DFT results

| crystal | space group | case | theory | remark | average electron effective mass [mₑ] | observed |
|---|---|---|---|---|---|---|
| Bi2SbTe3 | P3m1 | -1% biaxial strain in the (0001) plane | PBE+D3(BJ) | doubtful: the gap is so narrow that the bands may be inverted | 0.09 | - |
| rock-salt KBr | Fm-3m | at 2 GPa | PBE+D3 | - | 0.37 | KBr (rock salt, Fm-3m) at ambient pressure: electron mass 0.71 m_e (polaron mass) |
| HfSSe | - | sheet | PBE | - | 0.34 | - |
| ordered Mg0.5Hg0.25Zn0.25O | Amm2 | - | PBEsol | - | 0.20 | - |
| Pb2F2ClBr | P4mm | - | PBEsol | - | 0.44 | - |
| ordered W0.5Mo0.5Se2 | P-6m2 | +1% biaxial strain in the (0001) plane | r2SCAN | - | 0.53 | - |
| ordered PbS0.25Se0.25Te0.5 | C2/m | - | PBEsol | doubtful | 0.12 | - |
| GaInO3 | R3c | +3% uniaxial strain along [0001] | PBEsol | - | 0.18 | - |